Calculated properties

formula & symmetry & case & functional & density of states within about 0.4 eV of the Fermi energy [states/eV per atom] \\
\hline
triclinic CaCu2Sb2O4Se2 & P-1, no. 2 & substitutional arsenic on the selenium site (As_Se), 1 in 8 & LDA & 0.358 \\
Au4In10Bi & P-1 & neutral Bi-on-Au antisite (site 2 of 2), 30-atom cell & r²SCAN & 0.358 \\
triclinic Mg9LaGa3 intermetallic & P-1, no. 2 & substitutional indium on the magnesium site (In_Mg) (12-fold site), 1 in 18 & PBEsol & 0.416 \\
HfRhSn & P-62c & neutral Sn-on-Rh antisite (10-fold site), 36-atom cell & r²SCAN & 0.361 \\